DFT results

crystal	space group	functional	result
Ta$_{2}$InC(0001) surface	R-3m, No. 166	DFT-r2SCAN	surface energy σ 1.0 J m-2
Ag$_{2}$MgSnSe$_{4}$	I-42m, No. 121	DFT-HSE06	calculated min. direct gap 1.02 eV